Simulation summary

Compound; Space group; Method; Remark; top zone-centre optical mode [1/cm]
monoclinic ordered LiScSe1.5Te0.5; C2, no. 5; r2SCAN; without LO-TO splitting; 314